Compound  Symmetry  Functional  Cell volume per atom [Å3/atom]
quadruple perovskite BiMn7O12  C2/m  HSE06  10.4